When an O atom (bonded to 2 In and 2 Zn; 3.63 Å from the defect) at an O vacancy holding two H (charge +2; as one H on metal and a hydroxyl; the missing O was bonded to 2 In and 2 Zn; nearest metals In at 2.1 Å, In at 2.2 Å, Zn at 2.6 Å, Zn at 3.1 Å and Zn at 3.2 Å) in amorphous indium gallium zinc oxide with an atomic ratio of In:Ga:Zn = 2:1:3 is calculated with r²SCAN (remark: such values missed their lab check; a learned potential made the glass; the sign means little, as η is near 1), the nuclear quadrupole coupling constant C_Q of ¹⁷O is -3.07 MHz and the electric-field-gradient (EFG) asymmetry η is 0.90.
When an O atom (bonded to 1 Ga and 3 Zn; 3.59 Å from the defect) at interstitial H (charge -1; as a hydroxyl; nearest metals Ga at 2.3 Å, Ga at 2.4 Å, In at 2.8 Å, In at 2.8 Å and Zn at 2.9 Å) in amorphous indium gallium zinc oxide with an atomic ratio of In:Ga:Zn = 1:1:2 is calculated with LAK on r2SCAN geometries (remark: such values missed their lab check; a learned potential made the glass; it may ionize in a larger cell; metals trap two of the electrons, and in HSE06 such forms are almost never as stable as charge +1; includes a lasting rearrangement of the glass), the nuclear quadrupole coupling constant C_Q of ¹⁷O is 1.94 MHz.
We ran r²SCAN on an O atom (bonded to 3 In at 2.03 to 2.16 Å) in amorphous InGaO_x (In/Ga = 3/1) (defect-free, melt-quenched sample 7) (remark: such values missed their lab check; a learned potential made the glass) and found that its nuclear quadrupole coupling constant C_Q of ¹⁷O is 6.30 MHz and its electric-field-gradient (EFG) asymmetry η is 0.30.
When an O atom (bonded to 3 Ga at 1.83 to 1.97 Å) (the higher in coupling of 2 such) in amorphous In-Ga-Zn oxide (In:Ga:Zn = 1:4:1) (defect-free, quenched sample 7) is calculated with HSE06 on r2SCAN geometries (remark: such values missed their lab check; a learned potential made the glass), the nuclear quadrupole coupling constant C_Q of ¹⁷O is 5.76 MHz.
We ran HSE06 on r2SCAN geometries on an O atom (bonded to 3 Ga; 2.65 Å from the defect) at an O vacancy holding one H (charge -1; as H on metal; the missing O was bonded to 3 Ga; nearest metals Ga at 1.9 Å, Ga at 1.9 Å, Ga at 2.0 Å, Ga at 2.6 Å and Ga at 3.2 Å) in amorphous Ga2O3 (remark: such values missed their lab check; a learned potential made the glass; metals trap two of the electrons) and found that its nuclear quadrupole coupling constant C_Q of ¹⁷O is 3.93 MHz.
When an O atom (neighbours Ga at 1.83 Å (which has 4 O), In at 2.06 Å (5 O), In at 2.26 Å (5 O); 3.36 Å from the defect) at an O vacancy with one H 3.7 Å away (charge -1; as H on metal; the missing O was bonded to 1 In and 2 Ga; the metals nearest to the vacant site are In at 1.5 Å, In at 2.0 Å, In at 2.4 Å, In at 3.3 Å and Ga at 3.3 Å) in amorphous InGaO_x (In/Ga = 1/1) is calculated with r²SCAN (remark: such values missed their lab check; a learned potential made the glass; it may ionize in a larger cell; metals trap two of the electrons, and in HSE06 such forms are almost never as stable as charge +1), the nuclear quadrupole coupling constant C_Q of ¹⁷O is 4.13 MHz and the electric-field-gradient (EFG) asymmetry η is 0.56.
We ran r²SCAN on an O atom (bonded to 3 Ga at 1.83 to 1.96 Å) in amorphous indium gallium zinc oxide with an atomic ratio of In:Ga:Zn = 1:3:2 (defect-free, melt-quenched sample 8) (remark: such values missed their lab check; a learned potential made the glass) and found that its nuclear quadrupole coupling constant C_Q of ¹⁷O is -3.53 MHz and its electric-field-gradient (EFG) asymmetry η is 0.80.
When an O atom (bonded to 3 In and 1 Zn; 2.45 Å from the defect) at two interstitial H from a split H2 (charge 0; as one H on metal and a hydroxyl; the metals nearest to either H are Zn at 1.8 Å, In at 2.0 Å, Zn at 2.5 Å, In at 2.6 Å and In at 2.6 Å) in amorphous InZnO_x (In/Zn = 2/1) is calculated with HSE06 on r2SCAN geometries (remark: such values missed their lab check; a learned potential made the glass), the nuclear quadrupole coupling constant C_Q of ¹⁷O is 2.53 MHz.
When an O atom (bonded to 2 In and 2 Zn; 3.44 Å from the defect) at interstitial H (charge +1; as a hydroxyl; nearest metals Zn at 2.6 Å, In at 2.6 Å, Ga at 2.6 Å, In at 2.7 Å and Zn at 2.8 Å) in amorphous InGaZnO4 is calculated with r²SCAN (remark: such values missed their lab check; a learned potential made the glass; includes a lasting rearrangement of the glass; the sign means little, as η is near 1), the nuclear quadrupole coupling constant C_Q of ¹⁷O is -3.34 MHz and the electric-field-gradient (EFG) asymmetry η is 0.91.
When an O atom (bonded to 1 In and 2 Ga at 1.85 to 2.18 Å) in amorphous In-Ga-Zn oxide (In:Ga:Zn = 2:3:1) (defect-free, quenched sample 5) is calculated with HSE06 on r2SCAN geometries (remark: such values missed their lab check; a learned potential made the glass), the nuclear quadrupole coupling constant C_Q of ¹⁷O is 5.88 MHz.
When an O atom (bonded to 1 Ga and 3 Zn; 3.48 Å from the defect) at interstitial H (charge -1; as H on metal; nearest metals Zn at 1.7 Å, Zn at 1.7 Å, Zn at 2.8 Å, Zn at 3.1 Å and Ga at 3.2 Å) in amorphous Ga-Zn oxide (Ga:Zn = 1:1) is calculated with r²SCAN (remark: such values missed their lab check; a learned potential made the glass; usually not the lowest form at this charge), the nuclear quadrupole coupling constant C_Q of ¹⁷O is 2.56 MHz and the electric-field-gradient (EFG) asymmetry η is 0.67.
We ran r²SCAN on an O atom (bonded to 2 In, 1 Ga and 1 Zn; 3.24 Å from the defect) at interstitial H (charge -1; as a hydroxyl; nearest metals In at 2.5 Å, In at 2.6 Å, In at 2.7 Å, In at 2.7 Å and In at 3.0 Å) in amorphous indium gallium zinc oxide with an atomic ratio of In:Ga:Zn = 10:1:1 (remark: such values missed their lab check; a learned potential made the glass; it may ionize in a larger cell; metals trap two of the electrons, and in HSE06 such forms are almost never as stable as charge +1; includes a lasting rearrangement of the glass) and found that its nuclear quadrupole coupling constant C_Q of ¹⁷O is -0.99 MHz and its electric-field-gradient (EFG) asymmetry η is 0.76.
We ran LAK on r2SCAN geometries on an O atom (bonded to 1 Ga and 3 Zn; 3.76 Å from the defect) at interstitial H (charge -1; as H on metal; nearest metals Ga at 1.6 Å, Zn at 2.1 Å, In at 2.8 Å, Zn at 3.0 Å and Zn at 3.2 Å) in amorphous indium gallium zinc oxide with an atomic ratio of In:Ga:Zn = 1:2:1 (remark: such values missed their lab check; a learned potential made the glass; usually not the lowest form at this charge) and found that its nuclear quadrupole coupling constant C_Q of ¹⁷O is 2.03 MHz.
When an O atom (bonded to 4 Zn at 1.94 to 2.12 Å) in amorphous GaZnO_x (Ga/Zn = 1/5) (defect-free, melt-quenched sample 6) is calculated with r²SCAN (remark: such values missed their lab check; a learned potential made the glass; the sign means little, as η is near 1), the nuclear quadrupole coupling constant C_Q of ¹⁷O is 1.45 MHz and the electric-field-gradient (EFG) asymmetry η is 0.91.
When an O atom (neighbours Zn at 1.91 Å (which has 4 O), In at 2.08 Å (5 O), Zn at 2.21 Å (4 O), In at 2.25 Å (6 O); 2.56 Å from the defect) at an O vacancy holding one H (charge -1; as H on metal; the missing O was bonded to 3 In and 1 Zn; nearest metals In at 1.6 Å, In at 2.0 Å, Zn at 2.1 Å, In at 2.7 Å and In at 3.4 Å) in amorphous indium gallium zinc oxide with an atomic ratio of In:Ga:Zn = 5:1:3 is calculated with LAK on r2SCAN geometries (remark: such values missed their lab check; a learned potential made the glass; it may ionize in a larger cell; metals trap two of the electrons, and in HSE06 such forms are almost never as stable as charge +1; the sign means little, as η is near 1), the nuclear quadrupole coupling constant C_Q of ¹⁷O is -4.39 MHz and the electric-field-gradient (EFG) asymmetry η is 0.97.
We ran LAK on r2SCAN geometries on an O atom (of a hydroxyl; neighbours In at 2.13 Å (which has 5 O), In at 2.16 Å (5 O); H at 0.983 Å; 0.98 Å from the defect) at interstitial H (charge -1; as a hydroxyl; nearest metals In at 2.4 Å, In at 2.7 Å, In at 2.7 Å, In at 3.0 Å and Ga at 3.2 Å) in amorphous In-Ga-Zn oxide (In:Ga:Zn = 3:1:1) (remark: such values missed their lab check; a learned potential made the glass; the structure isn't a minimum in HSE06; it may ionize in a larger cell; metals trap two of the electrons, and in HSE06 such forms are almost never as stable as charge +1) and found that its nuclear quadrupole coupling constant C_Q of ¹⁷O is -5.45 MHz and its electric-field-gradient (EFG) asymmetry η is 0.51.